First-principles data

An O atom (bonded to 2 Ga and 1 Zn; 2.94 Å from the defect) at interstitial H (charge -1; as H on metal; nearest metals Ga at 1.5 Å, Zn at 2.0 Å, Ga at 3.0 Å, Ga at 3.3 Å and Ga at 3.3 Å) in amorphous gallium-zinc oxide (5:1 Ga:Zn) was studied in r2SCAN meta-GGA (remark: such values missed their lab check; a learned potential made the glass; usually not the lowest form at this charge; includes a lasting rearrangement of the glass), where its ¹⁷O QCC (C_Q) equals 5.48 MHz and its η (EFG) equals 0.23.
Within HSE06 on r2SCAN geometries, an O atom (bonded to 3 In and 1 Zn; 3.96 Å from the defect) at an O vacancy with one H 3.7 Å away (charge -1; as H on metal; the missing O was bonded to 2 Ga and 1 Zn; the metals nearest to the vacant site are Zn at 1.4 Å, In at 1.9 Å, Zn at 2.3 Å, Ga at 3.0 Å and Zn at 3.3 Å) in amorphous In-Ga-Zn-O (In:Ga:Zn = 1:1:2) (remark: such values missed their lab check; a learned potential made the glass; metals trap two of the electrons, and in HSE06 such forms are almost never as stable as charge +1) is found to have a ¹⁷O QCC (C_Q) of -1.79 MHz.
An O atom (bonded to 3 Ga; 2.02 Å from the defect) at an O vacancy (charge +2; the missing O was bonded to 3 Ga; nearest metals Ga at 1.7 Å, Ga at 2.1 Å, Ga at 2.2 Å, Ga at 2.5 Å and Ga at 3.3 Å) in amorphous In-Ga oxide (In:Ga = 1:5) was studied in LAK on r2SCAN geometries (remark: such values missed their lab check; a learned potential made the glass), where its ¹⁷O QCC (C_Q) equals -2.25 MHz.
An O atom (bonded to 1 Ga and 3 Zn; 2.71 Å from the defect) at an O vacancy holding one H (charge -1; as H on metal; the missing O was bonded to 1 Ga and 3 Zn; nearest metals Ga at 1.8 Å, Zn at 2.0 Å, Zn at 2.0 Å, Zn at 2.6 Å and In at 3.3 Å) in amorphous In-Ga-Zn-O (In:Ga:Zn = 1:3:6) was studied in LAK on r2SCAN geometries (remark: such values missed their lab check; a learned potential made the glass; it may ionize in a larger cell; metals trap two of the electrons, and in HSE06 such forms are almost never as stable as charge +1), where its ¹⁷O QCC (C_Q) equals -1.94 MHz.
Within r2SCAN with semicore states, an O atom (bonded to 2 Ga and 1 Zn at 1.89 to 2.07 Å) in amorphous gallium-zinc oxide (1:2 Ga:Zn) (defect-free, quenched sample 7) (remark: such values missed their lab check; a learned potential made the glass) is found to have a ¹⁷O QCC (C_Q) of 4.32 MHz.
Within r2SCAN with semicore states, an O atom (bonded to 1 In and 2 Ga at 1.85 to 2.10 Å) in amorphous In-Ga-Zn oxide (In:Ga:Zn = 1:4:1) (defect-free, quenched sample 6) (remark: such values missed their lab check; a learned potential made the glass) is found to have a ¹⁷O QCC (C_Q) of 6.19 MHz.
An O atom (bonded to 1 In and 2 Ga; 3.65 Å from the defect) at interstitial H (charge +1; as a hydroxyl; nearest metals In at 2.5 Å, Ga at 2.5 Å, Ga at 2.7 Å, Ga at 3.1 Å and Ga at 3.1 Å) in amorphous indium-gallium oxide (1:1 In:Ga) was studied in HSE06 on r2SCAN geometries (remark: such values missed their lab check; a learned potential made the glass; includes a lasting rearrangement of the glass), where its ¹⁷O QCC (C_Q) equals 5.84 MHz.
Within LAK on r2SCAN geometries, an O atom (bonded to 3 In at 2.08 to 2.10 Å) in amorphous In-Ga-Zn-O (In:Ga:Zn = 3:2:1) (defect-free, quenched sample 5) (remark: such values missed their lab check; a learned potential made the glass) is found to have a ¹⁷O QCC (C_Q) of 4.19 MHz.
An O atom (bonded to 1 In and 3 Zn; 2.81 Å from the defect) at an O vacancy holding two H (charge +2; as one H on metal and a hydroxyl; the missing O was bonded to 3 In and 1 Zn; nearest metals In at 2.0 Å, Zn at 2.3 Å, In at 2.4 Å, In at 2.8 Å and Zn at 2.8 Å) in amorphous In-Ga-Zn oxide (In:Ga:Zn = 2:1:3) was studied in r2SCAN meta-GGA (remark: such values missed their lab check; a learned potential made the glass; the sign means little, as η is near 1), where its ¹⁷O QCC (C_Q) equals 3.04 MHz and its η (EFG) equals 0.92.
An O atom (of a hydroxyl; neighbours Ga at 1.88 Å (which has 4 O), In at 2.17 Å (5 O); H at 0.983 Å; 0.98 Å from the defect) at an O vacancy holding two H (charge +2; as one H on metal and a hydroxyl; the missing O was bonded to 1 In and 2 Ga; nearest metals Ga at 1.9 Å, In at 1.9 Å, Ga at 3.1 Å, Ga at 3.2 Å and Ga at 3.6 Å) in amorphous In-Ga-Zn-O (In:Ga:Zn = 2:3:1) was studied in r2SCAN meta-GGA (remark: such values missed their lab check; a learned potential made the glass; includes a lasting rearrangement of the glass), where its ¹⁷O QCC (C_Q) equals 7.32 MHz and its η (EFG) equals 0.56.
Within LAK on r2SCAN geometries, an O atom (bonded to 2 Ga and 1 Zn; 3.03 Å from the defect) at interstitial H (charge -1; as a hydroxyl; nearest metals Zn at 2.3 Å, Zn at 2.4 Å, In at 3.0 Å, Ga at 3.0 Å and In at 3.0 Å) in melt-quenched amorphous InGaZnO4 (quench rate 270 K/ps) (remark: such values missed their lab check; a learned potential made the glass; metals trap two of the electrons, and in HSE06 such forms are almost never as stable as charge +1) is found to have a ¹⁷O QCC (C_Q) of 4.43 MHz.
An O atom (bonded to 4 In at 2.13 to 2.42 Å) in amorphous indium-zinc oxide (2:1 In:Zn) (defect-free, quenched sample 8) was studied in r2SCAN with semicore states (remark: such values missed their lab check; a learned potential made the glass), where its ¹⁷O QCC (C_Q) equals 1.87 MHz.
An O atom (bonded to 3 In and 1 Ga; 3.92 Å from the defect) at an O vacancy holding one H (charge -1; as H on metal; the missing O was bonded to 1 In, 1 Ga and 1 Zn; nearest metals In at 1.6 Å, Zn at 1.9 Å, Ga at 2.1 Å, Ga at 3.1 Å and Ga at 3.3 Å) in amorphous In-Ga-Zn-O (In:Ga:Zn = 1:2:1) was studied in HSE06 on r2SCAN geometries (remark: such values missed their lab check; a learned potential made the glass; it may ionize in a larger cell; metals trap two of the electrons, and in HSE06 such forms are almost never as stable as charge +1; includes a lasting rearrangement of the glass; the sign means little, as η is near 1), where its ¹⁷O QCC (C_Q) equals -2.96 MHz.
An O atom (bonded to 4 In; 3.13 Å from the defect) at interstitial H (charge -1; as a hydroxyl; nearest metals In at 2.3 Å, In at 2.6 Å, In at 2.7 Å, In at 2.9 Å and In at 3.0 Å) in amorphous form of In2O3 was studied in LAK on r2SCAN geometries (remark: such values missed their lab check; a learned potential made the glass; metals trap two of the electrons, and in HSE06 such forms are almost never as stable as charge +1; includes a lasting rearrangement of the glass), where its ¹⁷O QCC (C_Q) equals 2.96 MHz.
An O atom (bonded to 3 In and 1 Ga; 2.81 Å from the defect) at interstitial H (charge -1; as a hydroxyl; nearest metals Ga at 2.4 Å, In at 2.7 Å, In at 2.8 Å, Ga at 2.8 Å and In at 3.0 Å) in amorphous In-Ga oxide (In:Ga = 2:1) was studied in r2SCAN meta-GGA (remark: such values missed their lab check; a learned potential made the glass; it may ionize in a larger cell; metals trap two of the electrons, and in HSE06 such forms are almost never as stable as charge +1), where its ¹⁷O QCC (C_Q) equals 2.24 MHz and its η (EFG) equals 0.30.
Within LAK on r2SCAN geometries, an O atom (bonded to 1 In and 2 Zn; 3.18 Å from the defect) at an O vacancy holding two H (charge 0; as two H on metals; the missing O was bonded to 2 In and 1 Ga; nearest metals In at 1.8 Å, Ga at 2.0 Å, In at 2.9 Å, Zn at 3.1 Å and In at 3.3 Å) in amorphous In-Ga-Zn oxide (In:Ga:Zn = 3:1:1) (remark: such values missed their lab check; a learned potential made the glass; includes a lasting rearrangement of the glass) is found to have a ¹⁷O QCC (C_Q) of 5.17 MHz.